Computed values

Q: What does r²SCAN give for a neutral Au-on-As antisite (site 1 of 2) in Sr8AuAs5 (I-4) (28-atom cell)?
A: The largest spin moment on one atom is 0.132 μB.

Q: What does r²SCAN give for scandium replacing niobium in A15 Nb$_{3}$Ge (16.7% Sc substitution)?
A: The density of states within about 0.4 eV of the Fermi level is 1.043 states/eV per atom.

Q: What does HSE06 give for arsenic replacing nitrogen (site 1 of 4) in Hf$_{4}$ZrCN$_{4}$ (I4mm, No. 107) (1 out of 20) (remark: doubtful: it includes the strain energy of another functional's geometry)?
A: The substitution energy is 4.78 eV.

Q: What does r2SCAN+SOC give for Ba3Sc2BiO9 (P-3m1)?
A: The density of states within about 0.4 eV of the Fermi level is 0.596 states/eV per atom.

Q: What does HSE06 give for the (100) surface plane of YRh$_{2}$B$_{2}$C (I4/mmm, No. 139) (7.5 Å thick) (remark: doubtful)?
A: The work function is 4.26 eV.

Q: What does GGA-PBEsol give for the (100) surface plane of Fe$_{3}$Pt$_{2}$Ni (C2/m, No. 12) (19.2 Å thick)?
A: The net moment is 1.63 μB per atom.

Task: estimate the DD-RSH-CAM result for a neutral Li-on-Nb antisite in Li5NbO5 (C2/c) (44-atom cell).
Answer: theoretical gap between filled and empty levels 3.947 eV, net spin moment of the cell 4 μB and largest spin moment on one atom 0.796 μB

Q: What does MS-B86bl give for a neutral lanthanum interstitial in LaPd$_{3}$In$_{2}$ (P6$_{3}$/mmc, No. 194) (cell size N$_{atoms}$ = 36)?
A: The density of states within about 0.4 eV of the Fermi level is 0.497 states/eV per atom.